NaPoSeS [I-4m2], (1+1) SL / mTASK (remark: doubtful) / density of states within about 0.4 eV of the Fermi level: 0.221 states/eV per atom
AgAsSe [Pnma] / PET-MAD-S 1.6 (machine-learned potential) / volume: 26 Å³/atom
NiPtAuZn [P4/mmm], 1 + 1 superlattice / AM05 / density of states within about 0.4 eV of the Fermi level: 0.975 states/eV per atom / spin polarisation near the Fermi level: -18.10 % / largest spin moment on one atom: 0.250 μB
CoPdB2 [Pmc21], 1 + 1 superlattice / MN15-L / density of states within about 0.4 eV of the Fermi level: 0.462 states/eV per atom